orthorhombic La2ZrS5(001) (Pnma), outermost layer 3 S, subsurface S, Zr, La2S, La2S, Zr, S, 3 S and 2 S
functional: DFT-r2SCAN
average surface stress (fxx + fyy)/2 (positive in tension): 1.9 N/m

tetragonal KNa2O(OH) (I4mm), chlorine on the oxygen site, site 2a at 0 0 0.36
functional: DFT-HSE06
(+/0) level relative to the valence band maximum: 3.80 eV
(+/0) level's depth below the conduction band minimum: 0.04 eV

wolframite-type MgWO4, niobium on the tungsten site
functional: r²SCAN with HSE06 band edges
number of unpaired spins in charge state +3: 0.00
number of unpaired spins in charge state +1: 0.00
number of unpaired spins in charge state 0: 1
number of unpaired spins in charge state -1: 0.00

tetragonal MgBeSe2 (I-42d), excess electron self-trapped as a small polaron
functional: DFT-r2SCAN
remark: no self-trapped carrier was found
trapping energy E_trap: 0.00 eV

tetragonal Ba3ZnON2 (P4/mmm), carbon on the nitrogen site
functional: DD-RSH-CAM
(+/0) level relative to the valence band maximum: 0.87 eV
(+/0) level's depth below the conduction band minimum: 0.90 eV
(0/−) level relative to the valence band maximum: 1.23 eV
(0/−) level's depth below the conduction band minimum: 0.54 eV

BaLa2PtO5 (P4/mbm), (110) surface, ending in La over half a plane of Ba2O2 and 2 O
functional: DFT-r2SCAN
remark: The ionisation energy lies outside the usual range, so it may be wrong
E_CBM − ESS (lowest unoccupied surface state): 1.87 eV
average surface stress (fxx + fyy)/2 (positive in tension): 0.3 N/m

anti-Ruddlesden–Popper Ca4As2O (I4/mmm), (001) surface, ending in Ca over As, from the bulk band edges
functional: DFT-HSE06
ionization energy: 3.95 eV

cubic Y2O3, complex formed by a missing oxygen atom and a missing oxygen atom
functional: DFT-HSE06
binding energy of the complex (positive = bound) for (v_O–v_O)^4+ from v_O^2+ + v_O^2+: -0.97 eV
binding energy of the complex (positive = bound) for (v_O–v_O)^3+ from v_O^+ + v_O^2+: -0.41 eV
binding energy of the complex (positive = bound) for (v_O–v_O)^2+ from v_O^+ + v_O^+: -0.08 eV
binding energy of the complex (positive = bound) for (v_O–v_O)^+ from v_O^0 + v_O^+: 0.45 eV
binding energy of the complex (positive = bound) for (v_O–v_O)^0 from v_O^0 + v_O^0: 0.05 eV
binding energy of the complex (positive = bound) for (v_O–v_O)^- from v_O^- + v_O^0: 0.23 eV